Simulation summary

r2SCAN meta-GGA gives orthorhombic Na2SbF5 (sodium pentafluoroantimonate(III)) [P2_12_12_1] an elastic constant (C44) of 10.2 GPa, an elastic constant (C55) of 13.5 GPa and an elastic constant (C66) of 15.2 GPa.